{"compound": "ordered Hg0.5Cd0.5Se", "space_group": "P-4m2", "method": "r2SCAN+rVV10", "bulk modulus [GPa]": 54}
{"compound": "NiBaC2", "space_group": "I-4m2", "method": "r2SCAN meta-GGA", "magnetic moment [μB per atom]": 0.0}
{"compound": "NdSeS", "space_group": "Immm", "method": "r2SCAN+rVV10", "formation energy [eV per atom]": -2.0}
{"compound": "ReB", "space_group": "Cmcm", "method": "DFT (PBE)", "magnetic moment [μB per atom]": 0.0}
{"compound": "MgCuNa2F6", "space_group": "P21/c", "method": "r2SCAN meta-GGA", "density [g/cm³]": 3.64, "energy above competing phases [meV/atom]": 19, "cohesive energy [eV/atom]": 4.20}
{"compound": "PtMgBa", "space_group": "Pnma", "method": "r2SCAN meta-GGA", "formation energy [eV per atom]": -0.7}
{"compound": "Rb2NaNiO3", "space_group": "Amm2", "method": "r2SCAN meta-GGA", "largest atomic moment [μB]": 1.67, "magnetisation [T]": 0.00, "lead of parallel spins over the best other order [meV per magnetic atom]": -17}
{"compound": "MnRb3Br5", "space_group": "I4/mcm", "method": "r2SCAN+U+rVV10", "density [g/cm³]": 3.81, "energy above competing phases [meV/atom]": 12}